Computed values

- ordered Ti₀.₅Hf₀.₅ (Pmm2), uniaxial [100] strain of +2%: PBEsol maximum distance from Hf to its first-shell neighbors 3.207 Å, average transverse strain -0.415 %
- Hf4CN3 (Cmmm), +3% uniaxial strain along [100]: PBEsol maximum distance from Hf to its first-shell neighbors 2.304 Å, average transverse strain -0.695 %
- ordered Hf₀.₇₅Zr₀.₂₅ (Pmm2), under biaxial strain of +2.4% in the (010) plane: PBEsol maximum distance from Hf to its first-shell neighbors 3.256 Å, out-of-plane strain normal to (010) -1.718 %
- Hf3ZrN4 (Imm2), -2% uniaxial strain along [010]: r2SCAN maximum distance from Hf to its first-shell neighbors 2.263 Å, average transverse strain 0.366 %
- ordered Hf₀.₂₅Ti₀.₂₅Zr₀.₅S₂ (C222), under biaxial strain of -1.5% in the (100) plane: PBE maximum distance from Hf to its first-shell neighbors 2.550 Å, out-of-plane strain normal to (100) 1.252 %
- Sr2HfZrN4 (C2/m), +3% uniaxial strain along [100]: PBEsol maximum distance from Hf to its first-shell neighbors 2.254 Å, average transverse strain -0.513 %
- ordered Hf₀.₅Zr₀.₅N (Pmmn): r2SCAN maximum distance from Hf to its first-shell neighbors 2.256 Å
- HfTiNi2Si4 (Pm), -2% uniaxial strain along [100]: PBE maximum distance from Hf to its first-shell neighbors 3.007 Å, average transverse strain 0.761 %